crystal; symmetry; method; enthalpy of formation [eV per atom]
Ba4CoI2O12; R-3m; DFT-r2SCAN; -1.81
Cr2TaTe6; C2/m; r2SCAN+rVV10; -0.39
C7H7Br2N; P21/c; r2SCAN+rVV10; -0.04
BaCaPtGa; Amm2; DFT-r2SCAN; -0.72
Zr5AlSn2; I4/mcm; DFT-r2SCAN; -0.59
TiPtAl; P-62m; DFT-r2SCAN; -0.97
Sr2YAg2; P4/mbm; DFT-r2SCAN; -0.15
BaSrGaAl; Amm2; DFT-r2SCAN; -0.33
Sc2MgZn5; Amm2; DFT-r2SCAN; -0.28
La3Ga8Al3; Immm; DFT-r2SCAN; -0.55
YAu2Ge; Cmcm; DFT-r2SCAN; -0.69
ThCuAsO; P4/nmm; DFT-r2SCAN; -2.11
ScHfCu2; P4/mmm; DFT-r2SCAN; -0.18
Ti3Zn2Al2; Immm; DFT-r2SCAN; -0.33
Pt6SnTe2; I4mm; DFT-r2SCAN; -0.23
ErMgPd; P-62m; DFT-r2SCAN; -0.71